First-principles data

Calculations on Sn2PbGeSi8 (Cm) with MACE-MPA-0 (machine-learned potential) yield a G_VRH of 29.48 GPa, a modulus of elasticity (Hill average) of 77.29 GPa, a highest Gamma-point phonon wavenumber of the calculated cell of 389.1 cm⁻¹ and a mixing energy relative to Sn3GeSi8 and Pb3GeSi8 in the Cm structure of 2.417 meV/atom.

Calculations on HgZn7Se7S (Pm) with Stillinger-Weber (force field) yield a G_VRH of 28.74 GPa, a modulus of elasticity (Hill average) of 75.71 GPa, a highest Gamma-point phonon wavenumber of the calculated cell of 425.2 cm⁻¹ and a mixing energy relative to HgZn7S8 and HgZn7Se8 in the Pm structure of 3.054 meV/atom.

With PET-OMat-S (machine-learned potential), we obtain for BeZnTa6Ga2 (Amm2) a G_VRH of 92.09 GPa, a modulus of elasticity (Hill average) of 234.4 GPa, a highest Gamma-point phonon wavenumber of the calculated cell of 552.8 cm⁻¹, a mixing energy relative to BeTa3Ga and ZnTa3Ga in the C2/m structure of 3.038 meV/atom, a Poisson's ratio νH in the Hill approximation of 0.273 and a speed of sound (longitudinal, polycrystalline) of 4.695 km/s.

Measurements on In2O3 (phase not stated) find a Young's modulus of 160.03 GPa (film, 298 K, crystallised by plasma bombardment at -800 V bias, on glass, 30 nm indentation depth, nanoindentation). Calculations on corundum-type indium(III) oxide (R-3c) with LDA yield a G_VRH of 64.45 GPa, a modulus of elasticity (Hill average) of 172.2 GPa, an elastic stiffness c11 of 297.6 GPa, an elastic stiffness c12 of 163.2 GPa, an elastic stiffness c13 of 121.1 GPa and an elastic stiffness c33 of 209.9 GPa.